DFT results

orthorhombic Cs2MgCdAsP (space group #24) was studied in SCAN (remark: doubtful: it includes the strain energy of another functional's geometry), where its ΔH_mix relative to Cs2MgCdP2 (P-4m2) and Cs2MgCdAs2 (P-4m2) equals 1.900 meV per atom.